DFT results

Crystal  System  Theory  Remark  Cl–Zr bond length [Å]  Length of the Cl-Hf bond to the substrate [Å]  Height along the surface normal, measured from the adsorbate-free slab's topmost heavy atom [Å]
amorphous HfO2 with 6.7 F per nm²  Cl atom (bonded to Zr, and to Hf of the surface; one of 2 alike) of intact adsorbed ZrCl4, coverage 0.84 per nm²  r2SCAN+rVV10  one small patch, and a learned potential made the glass; the surface is metastable, as it has a lower form; a bond of the surface opens  2.40  3.06  0.0